crystal & functional & interface energy [J/m²] \\
\hline
α-Ga$_2$O$_3$(0001)/CrP$_2$ interface & r2SCAN & 1.67 \\
CoSi2 on F-terminated diamond(001) & r2SCAN & -2.22 \\
Cd$_2$SeTe(001)/In interface & r2SCAN & 0.10 \\
AuAl2 on GaAs(001) & r2SCAN & 0.90 \\
AlGaN$_2$(0001)/ScSi interface & r2SCAN & -0.20 \\
AlGaAs$_2$(110)/YGa interface & r2SCAN & -0.48 \\
Pt on Ga2AsP(110) & r2SCAN & -0.90 \\
ZnO(000$\bar{1}$)/Ir$_2$P interface & r2SCAN & 1.14 \\
GaN(10$\bar{1}$0)/IrO$_2$ interface & r2SCAN & 0.40 \\
AlGaSb$_2$(110)/TiN interface & r2SCAN & 1.61 \\
c-BN(110)/TaRu interface & r2SCAN & 2.83 \\
SiGe(110)/VPt interface & r2SCAN & 0.45 \\
N-terminated diamond(100)/YB$_{12}$ interface & r2SCAN & 1.64 \\
AlP(001)/RhGa interface & r2SCAN & 1.00 \\
O-terminated diamond(110)/VNi$_3$ interface & r2SCAN & -1.26 \\
TaSi2 on CdZnTe2(001) & r2SCAN & 1.55 \\
β-Ga$_2$O$_3$($\bar{2}$01)/Pt interface & r2SCAN & 2.10 \\
InAlP$_2$(001)/PdGe interface & r2SCAN & 0.70 \\
Al on InP(001) & r2SCAN & 0.50 \\
NbIr on SiGe(110) & r2SCAN & 0.40 \\
AlP(001)/Tl interface & r2SCAN & 1.09 \\
H-terminated diamond(111)/Sb interface & r2SCAN & -0.85 \\
F-terminated diamond(110)/Cr$_3$Si interface & r2SCAN & -1.56 \\
ReSi on Si(001), with segregated P & r2SCAN & 1.30 \\